When an O atom (in ClOS; bonded to S, and to Zr of the surface) of reacted SOCl2 (split into ClOS (on O and Zr) and Cl (on Zr)) on pristine monoclinic ZrO<sub>2</sub>(-111) (adsorbed at a surface density of 0.75 × 10¹⁴ per cm²) is calculated with r²SCAN+rVV10 (remark: other products may be lower), the r(O-S) is 1.46 Å, the O–Zr bond length to the surface is 2.43 Å and the z − z(top heavy atom of the adsorbate-free surface) is 1.0 Å.